Simulation summary

a Ge dangling bond (backed by three Ge) with P in place of the Ge near the interface of GeO2 on Ge(001), 1.4 Å into the Ge from interface 2; HISS (remark: one site in one model; not checked against measurements); passivation reaction energy (negative if exothermic) exchanging atoms with black P and Ge (Fermi level at mid-gap of Ge) -0.43 eV